Computed values

[PBEsol] Al6Cu5Ir (space group Pmmm): formation energy = -0.33 eV per atom